At the DFT (r2SCAN) level, RbCaRu2O8 in P-3m1, no. 164 shows a field gradient Vzz (Rb) of -5.02 ×10²¹ V/m², a field gradient's asymmetry (Rb) of 0.00, a quadrupole coupling size (Rb) of 16.2 MHz, a highest NQR line (Rb) of 8.10 MHz, a field gradient Vzz (Ca) of -1.39 ×10²¹ V/m² and a field gradient's asymmetry (Ca) of 0.00.

According to DFT (r2SCAN), Ta2RhAl3 in P63/mmc has a field gradient Vzz (Ta) of -5.31 ×10²¹ V/m², a field gradient's asymmetry (Ta) of 0.00, a quadrupole coupling size (Ta) of 407 MHz, a highest NQR line (Ta) of 87.3 MHz, a field gradient Vzz (Rh) of 2.91 ×10²¹ V/m² and a field gradient's asymmetry (Rh) of 0.00.

At the r2SCAN+rVV10 level, La6SiTe5 in C2/m, no. 12 shows a field gradient Vzz (Si) of 0.11 ×10²¹ V/m² and a field gradient's asymmetry (Si) of 0.62.

At the DFT (r2SCAN) level, Sc3NiRu2Ga3 in P-62m, no. 189 shows a field gradient Vzz (Sc) of 1.97 ×10²¹ V/m², a field gradient's asymmetry (Sc) of 0.42, a quadrupole coupling size (Sc) of 10.5 MHz, a highest NQR line (Sc) of 2.21 MHz, a field gradient Vzz (Ni) of 4.50 ×10²¹ V/m² and a field gradient's asymmetry (Ni) of 0.00.

According to DFT (r2SCAN), RbNaCd3O4 in Cm, no. 8 has a field gradient Vzz (Rb) of -1.87 ×10²¹ V/m², a field gradient's asymmetry (Rb) of 0.96, a quadrupole coupling size (Rb) of 6.05 MHz, a highest NQR line (Rb) of 3.46 MHz, a field gradient Vzz (Na) of 1.75 ×10²¹ V/m² and a field gradient's asymmetry (Na) of 0.43.

According to DFT (r2SCAN), TiNbGeC in P-6m2, no. 187 has a field gradient Vzz (Ti) of 0.93 ×10²¹ V/m², a field gradient's asymmetry (Ti) of 0.00, a quadrupole coupling size (Ti) of 5.58 MHz, a highest NQR line (Ti) of 1.20 MHz, a field gradient Vzz (Nb) of 1.73 ×10²¹ V/m² and a field gradient's asymmetry (Nb) of 0.00.

According to DFT (r2SCAN), Ag2Te in P2_12_12_1, no. 19 has a field gradient Vzz (Te) of 12.2 ×10²¹ V/m² and a field gradient's asymmetry (Te) of 0.27.

According to r2SCAN+rVV10, K2NaI3 in Immm, no. 71 has a field gradient Vzz (K) of 0.24 ×10²¹ V/m², a field gradient's asymmetry (K) of 0.13, a quadrupole coupling size (K) of 0.353 MHz, a highest NQR line (K) of 0.177 MHz, a field gradient Vzz (Na) of 0.28 ×10²¹ V/m² and a field gradient's asymmetry (Na) of 0.59.

According to DFT (r2SCAN), HfPd in Cmcm, no. 63 has a field gradient Vzz (Hf) of 4.01 ×10²¹ V/m², a field gradient's asymmetry (Hf) of 0.55, a quadrupole coupling size (Hf) of 327 MHz, a highest NQR line (Hf) of 67.8 MHz, a field gradient Vzz (Pd) of 10.5 ×10²¹ V/m² and a field gradient's asymmetry (Pd) of 0.28.

According to DFT (r2SCAN), YMnC2 in Amm2 has a field gradient Vzz (C) of 2.11 ×10²¹ V/m² and a field gradient's asymmetry (C) of 0.64.

According to DFT (r2SCAN), La3ZnAl in Cmcm, no. 63 has a field gradient Vzz (Zn) of -0.70 ×10²¹ V/m², a field gradient's asymmetry (Zn) of 0.06, a quadrupole coupling size (Zn) of 2.08 MHz, a highest NQR line (Zn) of 0.622 MHz, a field gradient Vzz (Al) of -0.10 ×10²¹ V/m² and a field gradient's asymmetry (Al) of 0.83.

At the r2SCAN+U level, LiCaCu2Cl6 in P-1, no. 2 shows a field gradient Vzz (Li) of -0.085 ×10²¹ V/m², a field gradient's asymmetry (Li) of 0.44, a quadrupole coupling size (Li) of 0.082 MHz, a highest NQR line (Li) of 0.042 MHz, a field gradient Vzz (Ca) of 0.91 ×10²¹ V/m² and a field gradient's asymmetry (Ca) of 0.34.

At the DFT (r2SCAN) level, NaCuTiS3 in Pnma, no. 62 shows a field gradient Vzz (Na) of 0.40 ×10²¹ V/m², a field gradient's asymmetry (Na) of 0.43, a quadrupole coupling size (Na) of 0.993 MHz, a highest NQR line (Na) of 0.512 MHz, a field gradient Vzz (Cu) of 1.62 ×10²¹ V/m² and a field gradient's asymmetry (Cu) of 0.43.

According to DFT (r2SCAN), ordered Sr1.5Ca0.5Ge in Ibam, no. 72 has a field gradient Vzz (Ca) of -0.70 ×10²¹ V/m², a field gradient's asymmetry (Ca) of 0.41, a quadrupole coupling size (Ca) of 0.686 MHz, a highest NQR line (Ca) of 0.144 MHz, a field gradient Vzz (Ge) of -1.46 ×10²¹ V/m² and a field gradient's asymmetry (Ge) of 0.31.

According to r2SCAN+U, Co2FeSnO6 in R3, no. 146 has a field gradient Vzz (Fe) of 2.63 ×10²¹ V/m², a field gradient's asymmetry (Fe) of 0.00, a field gradient Vzz (Sn) of 4.23 ×10²¹ V/m² and a field gradient's asymmetry (Sn) of 0.00.

At the r2SCAN+U level, Ba2NiPdO5 in Cmc2_1, no. 36 shows a field gradient Vzz (Ni) of 5.77 ×10²¹ V/m², a field gradient's asymmetry (Ni) of 0.32, a quadrupole coupling size (Ni) of 22.6 MHz and a highest NQR line (Ni) of 11.5 MHz.

According to r2SCAN+rVV10, Rb2HgHCl5 in Cmc21 has a field gradient Vzz (H) of 0.99 ×10²¹ V/m², a field gradient's asymmetry (H) of 0.03, a quadrupole coupling size (H) of 0.068 MHz and a highest NQR line (H) of 0.052 MHz.

At the DFT (r2SCAN) level, Y4ScZn5 in P4/mmm, no. 123 shows a field gradient Vzz (Sc) of 1.06 ×10²¹ V/m², a field gradient's asymmetry (Sc) of 0.00, a quadrupole coupling size (Sc) of 5.62 MHz and a highest NQR line (Sc) of 1.20 MHz.

At the r2SCAN+U level, Ba3Sr5MnTi7O24 in Cm, no. 8 shows a field gradient Vzz (Mn) of -0.38 ×10²¹ V/m², a field gradient's asymmetry (Mn) of 0.26, a quadrupole coupling size (Mn) of 3.05 MHz and a highest NQR line (Mn) of 0.903 MHz.

According to r2SCAN+rVV10, BaYCuTe3 in P2_1/m, no. 11 has a field gradient Vzz (Ba) of 2.42 ×10²¹ V/m², a field gradient's asymmetry (Ba) of 0.07, a quadrupole coupling size (Ba) of 13.8 MHz, a highest NQR line (Ba) of 6.91 MHz, a field gradient Vzz (Y) of -1.41 ×10²¹ V/m² and a field gradient's asymmetry (Y) of 0.09.

At the DFT (r2SCAN) level, Y3Mg3Pt2Ag in P-62m, no. 189 shows a field gradient Vzz (Y) of 4.85 ×10²¹ V/m², a field gradient's asymmetry (Y) of 0.37, a field gradient Vzz (Mg) of 0.28 ×10²¹ V/m², a field gradient's asymmetry (Mg) of 0.61, a quadrupole coupling size (Mg) of 1.34 MHz and a highest NQR line (Mg) of 0.378 MHz.

At the DFT (r2SCAN) level, In2Ga in C2/m, no. 12 shows a field gradient Vzz (In) of -2.18 ×10²¹ V/m², a field gradient's asymmetry (In) of 0.02, a quadrupole coupling size (In) of 40.6 MHz, a highest NQR line (In) of 6.77 MHz, a field gradient Vzz (Ga) of -2.10 ×10²¹ V/m² and a field gradient's asymmetry (Ga) of 0.14.

According to DFT (r2SCAN), Cu12As4S13 tennantite has a field gradient Vzz (As) of -17.1 ×10²¹ V/m², a field gradient's asymmetry (As) of 0.00, a quadrupole coupling size (As) of 129 MHz and a highest NQR line (As) of 64.5 MHz.

According to DFT (r2SCAN), Sc3NiSi3 in C2/m, no. 12 has a field gradient Vzz (Ni) of 2.39 ×10²¹ V/m², a field gradient's asymmetry (Ni) of 0.68, a quadrupole coupling size (Ni) of 9.37 MHz and a highest NQR line (Ni) of 5.03 MHz.